{"formula": "bilayer of H-WSeTe (Te-W-Se from the bottom) on H-WSeTe (Se-W-Te from the bottom) midway between AbA BcB and AbA CaC stacking", "case": "sites lettered from the bottom, anions in capitals", "xc": "optB86b-vdW", "remark": "not checked against measurements; sensitive to the choice of valence shells", "relative stacking energy (AbA BcB set to zero) [meV per unit cell]": 16.82, "vdW gap d_vdW (atomic plane to atomic plane) [angstrom]": 3.692}
{"formula": "bilayer of H-MoSTe (Te-Mo-S from the bottom) on H-MoSTe (S-Mo-Te from the bottom) with its upper layer shifted 1/6 of the cell's long diagonal from AbA AbA stacking", "case": "sites lettered from the bottom, anions in capitals, AbA BcB is at 1/3", "xc": "r2SCAN+rVV10", "remark": "not checked against measurements", "relative stacking energy (AbA BcB set to zero) [meV per unit cell]": 37.48, "vdW gap d_vdW (atomic plane to atomic plane) [angstrom]": 4.039, "electrostatic potential jump from the vacuum below to the vacuum above [mV]": -2.7}